Compound; Symmetry; Case; Method; E(ε) − E(0) [meV atom⁻¹]; Average in-plane stress (tensile positive) [GPa]
Pd3Au3Sn2; Pmm2; -2.4% biaxial strain in the (001) plane; PET-OMat-S (machine-learned potential); 6.396; -2.478